Computed values

[RPBE on rescaled r2SCAN geometries] an extra Cl atom in amorphous MoN, in one cell, at the most stable site, with nearby atoms Mo 2.45, Mo 2.46, Mo 2.52, Mo 2.63, N 2.67, N 2.67 Å away, without zero-point energy (remark: not checked against measurements; a most stable site has a host atom moved to another place, and a lower one may have been missed; a learned potential made the glass): incorporation energy per atom at the most stable site (Cl2 gas reference) = 0.41 eV
[RPBE on rescaled r2SCAN geometries] one hydrogen atom introduced into the amorphous WN structure, in one cell, at the most stable site, with nearby atoms N 1.03, N 2.38, N 2.49 Å away, without zero-point energy (remark: not checked against measurements; a learned potential made the glass): incorporation energy per atom at the most stable site (H2 gas reference) = -0.05 eV
[PBEsol on rescaled r2SCAN geometries] one hydrogen atom introduced into the amorphous Ta50N32O18 structure, in one cell, at the most stable site, with nearby atoms Ta 1.94, Ta 1.97, O 2.28 Å away, without zero-point energy (remark: not checked against measurements; a learned potential made the glass): incorporation energy per atom at the most stable site (H2 gas reference) = -0.54 eV
[RPBE on rescaled r2SCAN geometries] one hydrogen atom introduced into the amorphous Ti35Al15N50 structure, in one cell, at the most stable site, with nearby atoms Ti 1.86, Ti 1.89, Ti 1.89, Ti 1.94 Å away, without zero-point energy (remark: not checked against measurements; a learned potential made the glass): incorporation energy per atom at the most stable site (H2 gas reference) = -0.28 eV
[r²SCAN] an extra H atom in amorphous Ta36Si14N50, in one cell, at the most stable site, with nearby atoms Si 1.63, Ta 1.89, N 2.46 Å away, without zero-point energy (remark: not checked against measurements; a cell of the glass isn't fully settled; a learned potential made the glass): incorporation energy per atom at the most stable site (H2 gas reference) = -0.21 eV
[PBEsol on rescaled r2SCAN geometries] one nitrogen atom introduced into the amorphous Ta4N5 structure, mean over cells, without zero-point energy (remark: not checked against measurements; the glass itself settled at a site, which makes this unsure; a most stable site has a host atom moved to another place, and a lower one may have been missed; a learned potential made the glass): incorporation energy per atom at the most stable site (N2 gas reference) = -1.88 eV
[PBEsol on rescaled r2SCAN geometries] an extra H atom in amorphous Ni50Zr50, in one cell, at the most stable site, with nearby atoms Zr 2.03, Zr 2.05, Zr 2.11, Zr 2.12 Å away, without zero-point energy (remark: the same calculation in r2SCAN missed its lab check on diffusion barriers; the glass itself settled at a site, which makes this unsure; a learned potential made the glass): incorporation energy per atom at the most stable site (H2 gas reference) = -0.95 eV
[PBEsol on rescaled r2SCAN geometries] one oxygen atom introduced into the amorphous Ta36Si14N50 structure, mean over cells, without zero-point energy (remark: not checked against measurements; the glass itself settled at a site, which makes this unsure; a cell of the glass isn't fully settled; a learned potential made the glass): dissolution energy per atom from gaseous triplet O2 at the most stable site = -4.10 eV
[RPBE on rescaled r2SCAN geometries] one fluorine atom introduced into the amorphous Ti42Si8N50 structure, in one cell, at the most stable site, with nearby atoms Ti 2.03, Ti 2.10, Ti 2.36 Å away, without zero-point energy (remark: not checked against measurements; a most stable site has a host atom moved to another place, and a lower one may have been missed; a learned potential made the glass): incorporation energy per atom at the most stable site (F2 gas reference) = -4.38 eV
[PBEsol on rescaled r2SCAN geometries] an extra O atom in amorphous W2C, in one cell, at the most stable site, with nearby atoms W 2.04, W 2.07, W 2.09, W 2.10 Å away, without zero-point energy (remark: not checked against measurements; a learned potential made the glass): dissolution energy per atom from gaseous triplet O2 at the most stable site = -1.90 eV
[RPBE on rescaled r2SCAN geometries] one nitrogen atom introduced into the amorphous Ta36Si14N50 structure, mean over cells, without zero-point energy (remark: not checked against measurements; the glass itself settled at a site, which makes this unsure; a cell of the glass isn't fully settled; a learned potential made the glass): incorporation energy per atom at the most stable site (N2 gas reference) = -1.15 eV
[r²SCAN] one chlorine atom introduced into the amorphous Ti35Si22N43 structure, mean over cells, without zero-point energy (remark: not checked against measurements; a most stable site has a host atom moved to another place, and a lower one may have been missed; the glass itself settled at a site, which makes this unsure; a learned potential made the glass): incorporation energy per atom at the most stable site (Cl2 gas reference) = -1.57 eV
[RPBE on rescaled r2SCAN geometries] an extra F atom in amorphous Mo2C, in one cell, at the most stable site, with nearby atoms Mo 2.11, Mo 2.12, Mo 2.19, Mo 2.26 Å away, without zero-point energy (remark: not checked against measurements; a learned potential made the glass): incorporation energy per atom at the most stable site (F2 gas reference) = -1.34 eV
[PBEsol on rescaled r2SCAN geometries] an extra O atom in amorphous WN, in one cell, at the most stable site, with nearby atoms W 2.08, W 2.10, W 2.12, W 2.18 Å away, without zero-point energy (remark: not checked against measurements; a learned potential made the glass): dissolution energy per atom from gaseous triplet O2 at the most stable site = -2.74 eV
[r²SCAN] one fluorine atom introduced into the amorphous W2N structure, in one cell, at the most stable site, with nearby atoms W 2.15, W 2.19, W 2.37 Å away, without zero-point energy (remark: not checked against measurements; the glass itself settled at a site, which makes this unsure; a learned potential made the glass): incorporation energy per atom at the most stable site (F2 gas reference) = -3.18 eV
[PBEsol on rescaled r2SCAN geometries] an extra O atom in amorphous Ir45Ta55, in one cell, at the most stable site, with nearby atoms Ta 2.00, Ta 2.04, Ta 2.06, Ta 2.10 Å away, without zero-point energy (remark: not checked against measurements; a site's energy may be too low, if the glass itself settled; a learned potential made the glass): dissolution energy per atom from gaseous triplet O2 at the most stable site = -3.45 eV
[r²SCAN] an extra O atom in amorphous Ta4N5, in one cell, at the most stable site, with nearby atoms Ta 2.09, Ta 2.10, Ta 2.19 Å away, without zero-point energy (remark: not checked against measurements; a learned potential made the glass): dissolution energy per atom from gaseous triplet O2 at the most stable site = -4.09 eV
[PBEsol on rescaled r2SCAN geometries] an extra O atom in amorphous Ti37Al27C36, in one cell, at the most stable site, with nearby atoms Ti 1.96, Ti 1.98, Ti 2.01, Ti 2.04 Å away, without zero-point energy (remark: not checked against measurements; the glass itself settled at a site, which makes this unsure; a site's energy may be too low, if the glass itself settled; a most stable site has a host atom moved to another place, and a lower one may have been missed; a learned potential made the glass): dissolution energy per atom from gaseous triplet O2 at the most stable site = -4.44 eV
[PBEsol on rescaled r2SCAN geometries] one nitrogen atom introduced into the amorphous TiSi structure, in one cell, at the most stable site, with nearby atoms Si 1.80, Ti 2.06, Ti 2.07, Ti 2.19, Ti 2.19, Ti 2.35 Å away, without zero-point energy (remark: not checked against measurements; a learned potential made the glass): incorporation energy per atom at the most stable site (N2 gas reference) = -2.41 eV
[r²SCAN] one oxygen atom introduced into the amorphous Ta50Si20N30 structure, mean over cells, without zero-point energy (remark: not checked against measurements; the glass itself settled at a site, which makes this unsure; a learned potential made the glass): dissolution energy per atom from gaseous triplet O2 at the most stable site = -3.47 eV
[RPBE on rescaled r2SCAN geometries] one chlorine atom introduced into the amorphous Ru50Ta50 structure, in one cell, at the most stable site, with nearby atoms Ru 2.37, Ru 2.48, Ta 2.48, Ru 2.51, Ta 2.62, Ta 2.70 Å away, without zero-point energy (remark: not checked against measurements; a site's energy may be too low, if the glass itself settled; a learned potential made the glass): incorporation energy per atom at the most stable site (Cl2 gas reference) = 1.11 eV
[r²SCAN] one nitrogen atom introduced into the amorphous WSi2 structure, mean over cells, without zero-point energy (remark: not checked against measurements; a learned potential made the glass): incorporation energy per atom at the most stable site (N2 gas reference) = -0.88 eV
[r²SCAN] one nitrogen atom introduced into the amorphous TaN structure, mean over cells, without zero-point energy (remark: not checked against measurements; the glass itself settled at a site, which makes this unsure; a most stable site has a host atom moved to another place, and a lower one may have been missed; a learned potential made the glass): incorporation energy per atom at the most stable site (N2 gas reference) = -1.87 eV
[r²SCAN] one hydrogen atom introduced into the amorphous WSi2 structure, in one cell, at the most stable site, with nearby atoms W 1.84, W 1.92, Si 2.27 Å away, without zero-point energy (remark: not checked against measurements; a cell of the glass isn't fully settled; a learned potential made the glass): incorporation energy per atom at the most stable site (H2 gas reference) = 0.07 eV